Calculated properties

- SmBe2ScS5 (P-4m2): r2SCAN+rVV10 (remark: 4f moments left out) magnetic moment 0.00 μ_B/atom
- Bi2Sb2Te3 (R-3m), (10-14) facet: r2SCAN+rVV10 specific surface energy 0.49 J m-2
- Mg2NiSn (F-43m): r2SCAN meta-GGA formation energy -0.03 eV/atom
- YZnGaO4 (P1): r2SCAN meta-GGA magnetic moment 0.00 μ_B/atom
- Heusler Co2ZnGe, double counting: fixed, kelvin: 600: PBEsol+DMFT at 600 K with a fixed double counting proportion of states on the magnetic ions at the poorer edge of the DMFT band gap, defined as 0 if the gap is absent or set by a broad band 0.00 %
- Ga4Si (Pmma): r2SCAN meta-GGA cell volume per atom 18.4 Å^3/atom
- Fe2P3O10Cl (C2): r2SCAN meta-GGA B0 22 GPa
- KBa5Hf4RuTcO18 (P2/m): HSE06 hybrid DFT magnetic moment 0.00 μ_B/atom
- Cu2Co3SnS8 (R-3m): r2SCAN+rVV10 formation energy -0.50 eV/atom
- ZnGa2SiO6 (Imma): r2SCAN meta-GGA magnetic moment 0.00 μ_B/atom
- Sc3InSe4 (Pm): r2SCAN+rVV10 density 4.88 g/cc, energy relative to the most stable decomposition products 92 meV atom⁻¹, cohesion energy 4.90 eV/atom, electronic DOS g(EF) 0.24 per eV per atom
- Ge2O(BO3)2 (C2): r2SCAN meta-GGA cell volume per atom 13.4 Å^3/atom
- Mn2AlO2F3 (Pnma): r2SCAN+U magnetic moment 0.00 μ_B/atom
- Ag2GaBO4 (P-1): r2SCAN meta-GGA cell volume per atom 11.8 Å^3/atom
- LuTaRu4Sn2 (P4/mmm), (112) facet: r2SCAN meta-GGA work function 4.18 eV
- MgFe4P2 (Pnnm), (120) facet: r2SCAN meta-GGA specific surface energy 1.75 J m-2